Computed values

amorphous form of InGaZnO4, O atom (bonded to 2 In and 1 Ga; 3.87 Å from the defect) at interstitial H (charge +1; as a hydroxyl; nearest metals Ga at 2.5 Å, Ga at 2.6 Å, In at 2.6 Å, Ga at 2.9 Å and Zn at 3.1 Å) by DFT (r2SCAN) (remark: such values missed their lab check; a learned potential made the glass) -> quadrupole coupling C_Q of ¹⁷O 5.86 MHz, field-gradient asymmetry η 0.30